DFT results

SrMgLaIn (space group P4mm), (110) surface, 13.9 Å film / SevenNet-0 (machine-learned potential) / surface formation energy 0.41 J/m2
ordered K2Mg0.5Cd0.5Sn (space group P-6m2, No. 187), (11-20) surface plane, film 5.2 angstroms in thickness / PET-MAD-S 1.6 (machine-learned potential) / surface formation energy 0.25 J/m2
Ni2As (space group Fm-3m, No. 225), (111) surface plane, film 12.5 angstroms in thickness / BLYP (remark: doubtful: it includes the strain energy of another functional's geometry) / surface formation energy 0.68 J/m2
YNi2In (space group P63/mmc, No. 194), (10-10) surface plane, film 3.8 angstroms in thickness / HSE06 (remark: doubtful: it includes the strain energy of another functional's geometry) / surface formation energy 1.63 J/m2
Cd3Hg2Se5 (space group R3m), (11-20) surface, 4.3 Å film / PET-OMat-S (machine-learned potential) / surface formation energy 0.16 J/m2
NbRh2Al3 (space group P4/mmm, No. 123), (110) surface plane, film 6.2 angstroms in thickness / HSE06 (remark: doubtful: it includes the strain energy of another functional's geometry) / surface formation energy 2.12 J/m2
LaCoO3 (space group Pnma), (001) surface, 10.8 Å film / BEEF-vdW (remark: doubtful: it includes the strain energy of another functional's geometry) / surface formation energy 1.18 J/m2
Hg2Zn2SeTe3 (space group P3m1), (11-20) surface, 6.6 Å film / r2SCAN / surface formation energy 0.19 J/m2